DFT results

r2SCAN gives Sr_La in lanthanum stannate pyrochlore (site fraction 1/8) (remark: doubtful: the moment doesn't fit the electron count, so bands are partly filled on this k-mesh) a total spin magnetic moment of the cell of 0.688 Bohr magnetons and a maximum site-projected spin moment of 0.077 Bohr magnetons.
r2SCAN predicts that a neutral O vacancy in Eu3B2O6 (R-3c) (44-atom cell) has a total spin magnetic moment of the cell of 84 Bohr magnetons and a maximum site-projected spin moment of 6.580 Bohr magnetons.
PBEsol gives a neutral Ga vacancy (site 1 of 3) in In4Ga3Sb7 (Cm) (42-atom cell) (remark: doubtful: the moment doesn't fit the electron count, so bands are partly filled on this k-mesh) a total spin magnetic moment of the cell of 0.588 Bohr magnetons and a maximum site-projected spin moment of 0.060 Bohr magnetons.
MVS predicts that C_N (site 1 of 4) in Sn₃Ge₂SiN₈ (R3m, No. 160) (site fraction 1/32) has a total spin magnetic moment of the cell of 1 Bohr magnetons and a maximum site-projected spin moment of 0.245 Bohr magnetons.
PBEsol predicts that neutral V_O (next to 1 Ti and 1 Zr) in Ba₂ZrTiO₆ (P4mm, No. 99) (30-site supercell) (remark: doubtful: it relaxed to a cell whose proportions differ from the given one's by over 8%) has a total spin magnetic moment of the cell of 1.556 Bohr magnetons and a maximum site-projected spin moment of 0.182 Bohr magnetons.
PBEsol gives Ni_Al in pseudobrookite-type aluminum titanate (12.5% Ni substitution) a total spin magnetic moment of the cell of 1 Bohr magnetons and a maximum site-projected spin moment of 0.726 Bohr magnetons.
r2SCAN+D3(BJ)-ATM predicts that Nb_Bi in eulytine (bismuth orthosilicate) (site fraction 1/8) has a total spin magnetic moment of the cell of 2 Bohr magnetons and a maximum site-projected spin moment of 0.910 Bohr magnetons.
N12 predicts that Pb substituting for Mg in Mg2C (Fm-3m) (1 in 32) (remark: doubtful) has a total spin magnetic moment of the cell of 0.223 Bohr magnetons and a maximum site-projected spin moment of 0.031 Bohr magnetons.
PBEsol predicts that Zn_Ag (site 2 of 2) in Ag₂SbAlTe₄ (I4̄, No. 82) (site fraction 1/10) (remark: doubtful: the moment doesn't fit the electron count, so bands are partly filled on this k-mesh) has a total spin magnetic moment of the cell of 0.740 Bohr magnetons and a maximum site-projected spin moment of 0.046 Bohr magnetons.
PBEsol predicts that Pd_Cr in rock-salt chromium nitride (site fraction 1/16) (remark: not the ground state; doubtful) has a total spin magnetic moment of the cell of 29.78 Bohr magnetons.
r2SCAN+rVV10 gives Hg_Cu in 3R-YCuO₂ (site fraction 1/7) a total spin magnetic moment of the cell of 1 Bohr magnetons and a maximum site-projected spin moment of 0.197 Bohr magnetons.
HSE06 predicts that neutral Co_Rh in TaMoRh₃Co₃ (P6̄m2, No. 187) (24-site supercell) (remark: doubtful) has a total spin magnetic moment of the cell of 15.97 Bohr magnetons.
mBJ predicts that Bi_Sn in Sn₆SiO₈ (I4̄m2, No. 119) (site fraction 1/12) has a total spin magnetic moment of the cell of 1 Bohr magnetons and a maximum site-projected spin moment of 0.478 Bohr magnetons.
PBEsol gives Pb_Sb (7-fold site) in RbSb (P2₁2₁2₁, No. 19) (site fraction 1/16) a total spin magnetic moment of the cell of 0.967 Bohr magnetons and a maximum site-projected spin moment of 0.197 Bohr magnetons.
SCAN+rVV10 predicts that Bi substituting for S in chalcopyrite AgAlS2 (I-42d) (1 in 16) has a total spin magnetic moment of the cell of 0.998 Bohr magnetons and a maximum site-projected spin moment of 0.259 Bohr magnetons.
vdW-DF predicts that Pd substituting for Li (site 1 of 3) in β-Li3TaO4 (C2/c) (1 in 12) has a total spin magnetic moment of the cell of 1 Bohr magnetons and a maximum site-projected spin moment of 0.686 Bohr magnetons.
LDA gives Bi_S (site 1 of 2) in SnHgS₂ (P3m1, No. 156) (site fraction 1/18) (remark: doubtful) a total spin magnetic moment of the cell of 0.002 Bohr magnetons and a maximum site-projected spin moment of 0.000 Bohr magnetons.
r2SCAN predicts that Al_Cd (site 4 of 5) in Cd₅S₂Se₃ (Cm, No. 8) (site fraction 1/15) (remark: doubtful: the moment doesn't fit the electron count, so bands are partly filled on this k-mesh) has a total spin magnetic moment of the cell of 0.555 Bohr magnetons and a maximum site-projected spin moment of 0.038 Bohr magnetons.
r2SCAN predicts that Cl_S in Cu₂GaAlS₂Se₂ (C2, No. 5) (12.5% Cl substitution) has a total spin magnetic moment of the cell of 1 Bohr magnetons and a maximum site-projected spin moment of 0.261 Bohr magnetons.
LDA gives In_Zn in Zn₃Al₂Se₆ (R3, No. 146) (16.7% In substitution) (remark: doubtful) a total spin magnetic moment of the cell of 0.004 Bohr magnetons and a maximum site-projected spin moment of 0.001 Bohr magnetons.
r2SCAN+rVV10 predicts that Ru_Fe in Sr₃HfFe₂O₉ (P3̄m1, No. 164) (site fraction 1/6) has a total spin magnetic moment of the cell of 24 Bohr magnetons.
r2SCAN+rVV10 gives Bi_Pt in PtTeCl₂ (P2₁/m, No. 11) (site fraction 1/8) a total spin magnetic moment of the cell of 1 Bohr magnetons and a maximum site-projected spin moment of 0.366 Bohr magnetons.
TM gives Au_Cu in copper niobate (CuNb₂O₆) (P1̄, No. 2) (site fraction 1/4) (remark: not the ground state) a total spin magnetic moment of the cell of 2 Bohr magnetons and a maximum site-projected spin moment of 0.624 Bohr magnetons.
r2SCAN predicts that Li_Mg (site 3 of 3) in Mg₃ZnO₄ (C2/m, No. 12) (site fraction 1/12) has a total spin magnetic moment of the cell of 1 Bohr magnetons and a maximum site-projected spin moment of 0.208 Bohr magnetons.